First-principles data

Rh (space group Fm-3m), Ti-N pair (Ti on Rh's site and interstitial N), 108-site supercell, 2.03 Å apart, sharing 4 host neighbours, N beside 5 Rh; r2SCAN; change in relaxation volume upon pair formation: -0.9 Å3; maximum displacement d_max of the host atoms: 0.11 angstrom; q_Bader(Ti): 1.56 e; d_min(Ti-Rh): 2.60 angstrom; displacement of Ti from the ideal lattice site: 0.13 angstrom; q_Bader(N): -1.01 e
Ir (space group Fm-3m, cubic), Mn-C pair (Mn on Ir's site and interstitial C), supercell of 108 sites, pair distance 3.37 Å, 3 shared host neighbours, C with 6 neighbouring Ir; r2SCAN; change in relaxation volume upon pair formation: 0.1 Å3; maximum displacement d_max of the host atoms: 0.11 angstrom; q_Bader(Mn): 0.99 e; d_min(Mn-Ir): 2.69 angstrom; displacement of Mn from the ideal lattice site: 0.04 angstrom; q_Bader(C): -0.61 e
NiAl (space group Pm-3m), H-O pair (interstitial H and O off-centre on a vacant Ni site), CsCl type structure, 108-site supercell, 2.47 Å apart, sharing 2 host neighbours, H beside 2 Ni and 2 Al, O beside 4 Al and 1 Ni; r2SCAN; change in relaxation volume upon pair formation: 0.2 Å3; maximum displacement d_max of the host atoms: 0.29 angstrom; q_Bader(H): -0.65 e; d_min(H-Ni): 1.59 angstrom; q_Bader(O): -1.70 e; d_min(O-Al): 1.94 angstrom
NiSi (space group Pnma), As-C pair (As on Si's site and C off-centre on a vacant Ni site), MnP type structure, 96-site supercell, 4.22 Å apart, on lattice sites 3.48 Å apart, sharing no host neighbours, C beside 4 Si and 1 Ni; r2SCAN; change in relaxation volume upon pair formation: -0.1 Å3; maximum displacement d_max of the host atoms: 0.53 angstrom; q_Bader(As): -0.11 e; d_min(As-Ni): 2.31 angstrom; displacement of As from the ideal lattice site: 0.05 angstrom; q_Bader(C): -2.53 e
Ru (space group P63/mmc), C-S pair (interstitial C and S on Ru's site), 96-site supercell, 2.45 Å apart, sharing no host neighbours, C beside 5 Ru; r2SCAN; change in relaxation volume upon pair formation: -0.3 Å3; maximum displacement d_max of the host atoms: 0.19 angstrom; q_Bader(C): -0.75 e; d_min(C-Ru): 1.98 angstrom; q_Bader(S): -0.46 e; d_min(S-Ru): 2.19 angstrom
Cu (space group Fm-3m, cubic), Mo-Ti pair (Mo on Cu's site and Ti on Cu's site), supercell of 108 sites, pair distance 3.60 Å, ideal sites 3.57 Å apart, 4 shared host neighbours; r2SCAN; change in relaxation volume upon pair formation: 0.1 Å3; maximum displacement d_max of the host atoms: 0.06 angstrom; q_Bader(Mo): 0.56 e; d_min(Mo-Cu): 2.57 angstrom; displacement of Mo from the ideal lattice site: 0.01 angstrom; q_Bader(Ti): 1.41 e
Al (space group Fm-3m, cubic), Mn-Ti pair (Mn on Al's site and Ti on Al's site), supercell size 108 sites, actual separation 4.91 Å, lattice-site separation 4.88 Å, 2 shared neighboring host atoms, ↑↓ spin configuration; r2SCAN; change in relaxation volume upon pair formation: 0.2 Å3; maximum displacement d_max of the host atoms: 0.05 angstrom; q_Bader(Mn): -0.38 e; d_min(Mn-Al): 2.76 angstrom; displacement of Mn from the ideal lattice site: 0.02 angstrom; q_Bader(Ti): 0.91 e
Mo (space group Im-3m, cubic), Si-N pair (Si on Mo's site and interstitial N), supercell of 108 sites, pair distance 3.53 Å, 2 shared host neighbours, N with 6 neighbouring Mo; r2SCAN; change in relaxation volume upon pair formation: 0.0 Å3; maximum displacement d_max of the host atoms: 0.37 angstrom; q_Bader(Si): -0.54 e; d_min(Si-Mo): 2.71 angstrom; displacement of Si from the ideal lattice site: 0.04 angstrom; q_Bader(N): -1.51 e